Calculated properties

When Si2H6(ads) → SiH3SiH2(ads) + H(ads) on tetragonal WSi2(112) (Si termination, Si precoverage 14.5 nm⁻²) (in-plane cell area 1.24 nm²) is calculated with harmonic transition-state theory on rev-vdW-DF2 (remark: this method missed its lab check on clean surfaces' barriers; the surface itself rearranges; the layer rearranges into a lower form than its reference; an adsorbed state may be short-lived; the search may have missed a lower arrangement of the layer), the log10 of the forward rate constant in s⁻¹ (200 °C) is 8.2, the log10 of the forward rate constant in s⁻¹ (300 °C) is 8.8 and the log10 of the forward rate constant in s⁻¹ (400 °C) is 9.2. We ran DFT (r2SCAN) on the point defect Pd_In in Al3InP4 (P-43m, No. 215) (atomically ordered alloy) (remark: this charge state isn't settled) and found that its distance from the Pd atom to its nearest neighbour, P (charge +1) is 2.35 Å, its displacement of the Pd atom from the lattice site (charge +1) is 0.16 Å, its distance from the Pd atom to its nearest neighbour, P (charge 0) is 2.39 Å, its displacement of the Pd atom from the lattice site (charge 0) is 0.01 Å, its distance from the Pd atom to its nearest neighbour, P (charge -1) is 2.38 Å and its displacement of the Pd atom from the lattice site (charge -1) is 0.13 Å. We ran one-shot HSE06 on r²SCAN+rVV10 orbitals and geometries on the 4-cation-layer rutile (P42/mnm) GeO2(110) slab in vacuum (p(2×1), both faces with 1 O replaced by 2 Cl apiece, per 36 Å² cell) (remark: not checked against measurements; the k-mesh can miss a band edge) and found that its electron affinity (from the bulk band edge, mean of both faces) is 5.65 eV. We ran r²SCAN+rVV10 on (100)-(2×1) Si0.5Ge0.5 with a single H on each dimer atom, having adsorbed 3.3 HCl per nm² (surface area of 1.23 nm² per cell) (remark: a rebuilt layer, which a real surface needn't reach; one random arrangement of the alloy) and found that its mean Bader charge before the modification (lifted surface Si bonded to 3 Cl of the added atoms) is 0.76 e. When a perovskite-type BaTiO3/CaTiO3 superlattice with (001) interfaces (1 and 1 cation planes in turn, stress-free, space group Pmm2, pseudocubic axes a ≤ b, single domain at 0 K and fixed strain) is calculated with DFT (PBEsol) (remark: the same calculation in r2SCAN+rVV10 missed its lab check; the cell is polar, so this may be a frozen ferroelectric's response; its symmetry isn't settled), the mean static permittivity is 78.3, the static permittivity normal to the layers is 110, the static permittivity along a is 101, the static permittivity along b is 24.0 and the static permittivity along c is 110. When an O atom (bonded to 2 In and 1 Ga; 3.30 Å from the defect) at an O vacancy holding one H (charge +1; as H on metal; the missing O was bonded to 2 In and 1 Ga; nearest metals Ga at 1.9 Å, In at 2.1 Å, In at 2.2 Å, In at 3.4 Å and In at 3.6 Å) in amorphous indium gallium oxide with an atomic In:Ga ratio of 2:1 is calculated with HSE06 on r²SCAN geometries (remark: such values missed their lab check; a learned potential made the glass), the quadrupole coupling C_Q of ¹⁷O is -5.01 MHz. When Os on Ga's site in wurtzite GaN (P63mc) (charge +2, spin 1/2, about Cs symmetry, nucleus: Ga with 4 N at 1.92 to 2.03 Å, 3.29 Å from the atom with the most spin, mean of 2 alike) is calculated with DD-PBE0 on HSE06 geometries (remark: the isotropic part lacks core polarization), the isotropic ⁶⁹Ga hyperfine coupling a is 32.8 MHz and the axial ⁶⁹Ga hyperfine coupling b (A∥ = a + 2b) is 4.63 MHz. We ran r²SCAN+rVV10 on a gain peak (mostly the umbrella of CH3 bonded to Si) in the infrared difference spectrum (after less before, reacting groups only, field normal to the surface, 20 cm-1 line width) of the step SiMe3(NMe2) → SiMe3* + NMe2* on clean Mo(110) (in-plane cell area of 1.1 nm²) (remark: not checked against measurements; the product may have lower forms) and found that its infrared intensity gained (per cell, as that of one line of the same height) is 1.4 km/mol. When O-on-N substitution close to the Al2O3/GaN(0001) heterointerface (GaN (000-1) N-face against Al2O3, interface 2, 6.1 Å into GaN, site bonded to 4 Ga) is calculated with hybrid DFT (HSE06) (remark: one site in one model; shallow levels aren't counted), the stable charge across the gap of GaN is 1 e. We ran DD-r²SCAN on N_O–Na_i in low quartz (SiO2) (ground-state structure at each charge state q) (remark: not checked against measurements) and found that its relaxation volume (charge +1, Fermi level at the valence band top) is 17.9 Å³ and its relaxation volume (charge +1, Fermi level at the conduction band bottom) is 38.5 Å³. When the dissociation step *CCHCH2CHCCHCO → *CHCCHCH2CHC + *CO on the (111) facet of Pt is calculated with harmonic transition-state theory on r²SCAN+rVV10//rev-vdW-DF2 (remark: the same calculation in rev-vdW-DF2 missed its lab check on barriers), the log10 of the forward rate constant in s⁻¹ (200 °C) is 2.4, the log10 of the forward rate constant in s⁻¹ (300 °C) is 4.4, the log10 of the forward rate constant in s⁻¹ (400 °C) is 5.9 and the log10 of the backward rate constant in s⁻¹ (300 °C, per site at unit coverages) is 0.2. We ran optB88-vdW//rev-vdW-DF2 on CH3CH2OH* dissociation to CH3CH2O* + H* on PF3/Ru(0001) with 2.9 PF3 species/nm² (in-plane cell area 1.02 nm²) (remark: the same calculation in rev-vdW-DF2 missed its lab check on clean surfaces' barriers) and found that its activation barrier from the adsorbed reactant is 0.87 eV, its reverse activation barrier from the separately adsorbed products is 1.42 eV and its energy of the transition state less that on the clean surface, both relative to the gas is -0.14 eV.